Zn6CuRh [Pmm2, no. 25] / r2SCAN / real permittivity ε′ at 633 nm -9.6 / ε″(633 nm) 17
CaNi5Sn3 [Cmcm] / r2SCAN / principal EFG component V_zz at the Ca site 1.87 ×10²¹ V/m² / EFG asymmetry (Ca) 0.37 / modulus of the calcium nuclear quadrupole coupling e²Qq/h 1.85 MHz / max. NQR freq. (Ca) 0.390 MHz
PdBa6S5 [C2/m, no. 12] / r²SCAN+rVV10 / pressure coefficient of the band gap dE_g/dP -54.4 meV/GPa / theoretical change in band gap per unit volumetric strain 2.38 eV / theoretical volume deformation potential of the minimum direct band gap 2.27 eV / hydrostatic bulk modulus 43.8 GPa
UBa2Rb3S6 [C2/m, no. 12] / r²SCAN+rVV10 / distance to the convex hull 0.0 meV/atom / crystal binding energy relative to isolated atoms 4.53 eV atom⁻¹ / theoretical density 4.21 g/cm3 / spin-orbit-corrected formation energy per atom -1.923 eV atom⁻¹
Na3CrNp2N6 [C2/m] / r2SCAN / energy separation between the spin-up and spin-down valence band maxima 0.55 eV / conduction band edge splitting ΔE_c between spin channels 0.57 eV
TiAl2Br8 [Pnnm, no. 58] / r²SCAN+U+rVV10 / elastic constant C11 41.2 GPa / elastic constant C12 6.1 GPa / elastic constant C13 5.4 GPa / elastic constant C22 18.5 GPa / elastic constant C23 9.7 GPa / elastic constant C33 10.6 GPa
NH4H2PO3 [P2_1/c, no. 14] / r²SCAN+rVV10 / distance to the convex hull 8 meV/atom / crystal binding energy relative to isolated atoms 3.91 eV atom⁻¹ / theoretical density 1.78 g/cm3 [experimental value: density 1.672 g/cm³ (monoclinic)]
WMnCuO6 [P4_2nm, no. 102] / r²SCAN+U / largest sphere-integrated spin magnetic moment 2.56 Bohr magnetons / energy of the most stable non-altermagnetic spin configuration with respect to the most stable altermagnetic one -5.6 meV per magnetic atom
BaAs2O6 [P63/mcm] / r2SCAN / modulus of the arsenic nuclear quadrupole coupling e²Qq/h 5.88 MHz / max. NQR freq. (As) 2.94 MHz / principal EFG component V_zz at the O site -10.8 ×10²¹ V/m² / EFG asymmetry (O) 0.99 / modulus of the oxygen nuclear quadrupole coupling e²Qq/h 6.69 MHz / max. NQR freq. (O) 1.77 MHz
Bi3Ba5O [I4/mcm, no. 140] / r²SCAN+rVV10 / principal EFG component V_zz at the O site -0.37 ×10²¹ V/m² / EFG asymmetry (O) 0.06 / modulus of the oxygen nuclear quadrupole coupling e²Qq/h 0.229 MHz / max. NQR freq. (O) 0.069 MHz
CsCdRhBr6 [P312] / r²SCAN+rVV10 / mean Bader basin volume V_Bader of Cs 39.4 Å3 / mean Bader basin volume V_Bader of Cd 17.1 Å3 / mean Bader basin volume V_Bader of Rh 14.6 Å3 / mean Bader basin volume V_Bader of Br 35.9 Å3
Cr3Ni6Rh2 [P-1] / r2SCAN / closest Cr–Ni contact distance 2.47 Å / nearest-neighbour spacing d(Ni–Ni) 2.50 Å / closest Ni–Rh contact distance 2.51 Å